Simulation summary

Task: estimate the HSE06-D3//r2SCAN+rVV10 result for HfI4 adsorbed on hydroxylated m-HfO2(-111), 2.3 terminal + 2.3 bridging OH nm⁻² (not dissociated, surface concentration 0.76E14 cm-2) (remark: not checked against measurements; at best metastable, as a reacted form is lower in r2SCAN+rVV10; a bond of the surface opens).
Answer: electronic adsorption energy ΔE_ads, exothermic negative -3.54 eV